DFT results

| Compound | Space group | Case | Method | Result |
|---|---|---|---|---|
| (001) orthorhombic NiGe surface | Pnma | 5.7 Å thick layer | LDA | D(E) averaged from about 0.2 eV below to about 0.2 eV above EF 0.549 states/eV per atom |
| TiWC | P3m1 | (11-20) surface, 4.5 Å film | GGA-PBE | average nearest-neighbor distance 2.048 Å; height difference between the highest and lowest nuclei in the film 3.038 Å; shortest interatomic distance 2.020 Å |